Computed values

freestanding ZrO2 membrane with (001) faces and 4 cation layers, derived from the tetragonal P42/nmc polymorph, pristine surface, indexed using lattice parameters 3.6, 3.6 and 5.2 Å | one-shot HSE06 on r²SCAN+rVV10 orbitals and geometries (remark: not checked against measurements; the k-mesh can miss a band edge) | electron affinity measured from the bulk E_C to the mean of the two surface vacuum levels 2.91 eV
freestanding anatase (I41/amd) TiO2 (112) slab with 6 cation layers, after adsorption of 4 H2O per 29 Å² on each of the two surfaces | one-shot HSE06 on r²SCAN+rVV10 orbitals and geometries (remark: not checked against measurements; some molecules are loosely bound and turn easily; sensitive to the arrangement of H; one-shot gaps come out too wide in this compound; the k-mesh can miss a band edge) | electron affinity measured from the bulk E_C to the mean of the two surface vacuum levels 3.90 eV
free-standing (110) slab of nonpolar orthorhombic (Pbcn) HfO2 with 4 cation layers, Miller indices referred to a 4.9 × 5.7 × 5.2 Å cell, 2 H2O adsorbed per 39 Å² surface cell on each side | r²SCAN+rVV10 (remark: not checked against measurements; sensitive to the arrangement of H; the k-mesh can miss a band edge) | electron affinity measured from the bulk E_C to the mean of the two surface vacuum levels 2.01 eV
polar o-phase (Pca21) Hf0.5Zr0.5O2 (001) film with 4 layers of metal ions and vacuum on both sides, polar axis: c, ordering: alternate Hf/Zr planes, supercell: 1×2, O²⁻ transferred from negative to positive face: 1 per 53 Å² | HSE06 on r²SCAN+rVV10 geometries (remark: not checked against measurements; it may have no barrier to the lower form; only metastable; the k-mesh can miss a band edge) | electron affinity E_vac − E_C (bulk E_C, surface with positive bound polarization charge) 3.52 eV | electron affinity χ of the negatively poled surface, referenced to the bulk conduction band minimum 2.69 eV
a free-standing (10-10) film of 3 cation layers cut from wurtzite (P63mc) ZnO, bare | r²SCAN+rVV10 (remark: not checked against measurements; the k-mesh can miss a band edge) | electron affinity measured from the bulk E_C to the mean of the two surface vacuum levels 5.20 eV